Computed values

CuInY [I4mm] by PBEsol -> Debye temperature Θ_D from the average sound velocity 272.9 K
CuHfIr [Cmcm] by PBEsol -> Debye temperature Θ_D from the average sound velocity 289.3 K
Ag4CaMgSe8 [I-4] by PBEsol -> Debye temperature Θ_D from the average sound velocity 162.9 K
NaAg2TiF7 [Cm] by PBEsol -> Debye temperature Θ_D from the average sound velocity 241.5 K
Br2CdCl4CsIn [C2] by PBEsol -> Debye temperature Θ_D from the average sound velocity 124.5 K
ordered Zr0.75Ti0.25Se2 [Cm] by PBEsol -> Debye temperature Θ_D from the average sound velocity 269.4 K
AuRh2Zn3 [Cmmm] by PBEsol -> Debye temperature Θ_D from the average sound velocity 338.7 K
PSeTi [Immm] by PBEsol -> Debye temperature Θ_D from the average sound velocity 540.3 K
Al2CoCu3 [Cmmm] by PBEsol -> Debye temperature Θ_D from the average sound velocity 427.5 K
V2IrC [R3m] by PBEsol -> Debye temperature Θ_D from the average sound velocity 556.1 K
BeSeTe3Zn3 [R3m] by PBEsol -> Debye temperature Θ_D from the average sound velocity 244.7 K
CHf2N2Ta2 [Imm2] by HSE06 -> Debye temperature Θ_D from the average sound velocity 470.7 K
RhCd2 [P4/mmm] by MACE-MPA-0 (machine-learned potential) -> Debye temperature Θ_D from the average sound velocity 241.8 K
AsIn4NP2 [Pmm2] by PET-OMAD-S (machine-learned potential) -> Debye temperature Θ_D from the average sound velocity 277.3 K
BeZn4S3Se2 [R3m] by PBEsol -> Debye temperature Θ_D from the average sound velocity 339.2 K
YCuOSe [P4/nmm] by PBEsol -> Debye temperature Θ_D from the average sound velocity 335.3 K
In5As4Sb [Imm2] by PET-OMAD-S (machine-learned potential) -> Debye temperature Θ_D from the average sound velocity 219.5 K
ordered Ba0.75Sr0.25O2 [Immm] by MACE-MPA-0+D3(BJ) (machine-learned potential) -> Debye temperature Θ_D from the average sound velocity 323.6 K
Mg6O7Zn [I4/mmm] by PBEsol -> Debye temperature Θ_D from the average sound velocity 836.6 K
ordered Ta0.25Nb0.75N [Cmm2] by PBEsol -> Debye temperature Θ_D from the average sound velocity 723.3 K
SeSiY2 [P4/mmm] by HSEsol -> Debye temperature Θ_D from the average sound velocity 365.5 K
C2Hf3MoN4Zr2 [Amm2] by PET-OMat-S (machine-learned potential) -> Debye temperature Θ_D from the average sound velocity 551.3 K
AcSBr [P4/nmm] by HSE06 -> Debye temperature Θ_D from the average sound velocity 179.0 K
PtRh2YZr2 [I4/mmm] by PET-MAD-S 1.6 (machine-learned potential) -> Debye temperature Θ_D from the average sound velocity 220.1 K
BrCl2FPdRb2 [Amm2] by PET-MAD-S 1.6+D3(BJ) (machine-learned potential) -> Debye temperature Θ_D from the average sound velocity 170.6 K
BaLaMg2 [P4/mmm] by HSE06 -> Debye temperature Θ_D from the average sound velocity 198.8 K
BaO6PtW [P312] by LDA -> Debye temperature Θ_D from the average sound velocity 288.9 K
Au2SbSn [R-3m] by HSE12s -> Debye temperature Θ_D from the average sound velocity 143.1 K
Mg2NaP2Rb [P4mm] by SG4 -> Debye temperature Θ_D from the average sound velocity 292.5 K
calcium peroxide (CaO2) [Immm] by PBEsol -> Debye temperature Θ_D from the average sound velocity 529.4 K
Ti3AlB4 [Pmmm] by PBEsol -> Debye temperature Θ_D from the average sound velocity 978.0 K
Cs2HgGeSe4 [I-42m] by PBEsol -> Debye temperature Θ_D from the average sound velocity 131.7 K